alpha-alumina (R-3c), Fe(i) defect, net charge +3, 1 unpaired e⁻, 1E20 defects/cc, free-carrier scattering omitted by HSE06 (partly with r²SCAN force constants) + T-matrix and Boltzmann transport (remark: the same calculation in r2SCAN missed its lab check on dopants that give free carriers; the defect's scattering is probably a little low; leaves out scattering by the defect's spin or reorientation) → κ_lat perpendicular to c at 300 K 26.6 W/m-K, lattice thermal conductivity along the c axis at 300 K 27.7 W/m-K
magnesium oxide, Re(Mg) defect, q = +2, S = 3/2, without phonon–carrier scattering, n_def = 1×10²⁰ cm⁻³ by HSE06 (partly with r²SCAN force constants) + T-matrix and Boltzmann transport (remark: the same calculation in r2SCAN missed its lab check on dopants that give free carriers; leaves out scattering by the defect's spin or reorientation) → lattice thermal conductivity at 300 K with defect scattering from the mass difference only 42.3 W/m-K